Simulation summary

Within PET-OMat-S (machine-learned potential), HfSeO4 in P2/m (at 7.5 GPa) is found to have an atomic volume of 11.9 Å3/atom.
the titanium tungsten nitride TiWN in Cm (ε_biax = -1.5% in the (001) plane) was studied in AM05, where its atomic volume equals 11.7 Å3/atom.
the lead silicide Pb₂Si in Imm2 (uniaxial strain ∥ [100]: +0.75%) was studied in PBE, where its atomic volume equals 35.0 Å3/atom.
Within PBE, Fe3Pt6Ni2Ag in C2/m (-1.2% biaxial strain in the (010) plane) is found to have an atomic volume of 14.1 Å3/atom.